Crystal & System & Theory & Remark & Result \\
\hline
IrH(PF3)4 adsorbed on Si-terminated IrSi(011) (axes b < a < c) precovered with 5.1 Cl per nm² & 1.57 nm² cell & RPBE//rev-vdW-DF2 & the same calculation in rev-vdW-DF2 missed its lab check on clean surfaces & adsorption energy (negative if bound) 0.35 eV \\
amorphous In-Ga-Zn oxide (In:Ga:Zn = 10:1:1) & In atom (bonded to 5 O; 2.86 Å from the defect) at an O vacancy (charge +2; the missing O was bonded to 3 In; nearest metals In at 2.4 Å, In at 2.6 Å, In at 2.9 Å, In at 2.9 Å and Zn at 3.2 Å) & HSE06 on r2SCAN geometries & such values missed their lab check, which had only other elements; a learned potential made the glass & quadrupole coupling C_Q of ¹¹⁵In 136 MHz \\